Calculated properties

silicon-I, $\mathrm{Mg_{Si}}$, T$_d$ configuration in charge state +1; PBEsol at r2SCAN's lattice; ⟨d(Mg–Si)⟩ (defect Mg, 4 neighbors, 64-site cell, 1 k-point): 2.603 Å